At the DFT (PBEsol) level, shandite-type Sn2Ni3S2 (#166) (at a pressure of 15 GPa) shows a (V − V_0)/V_0 of -11.46 %.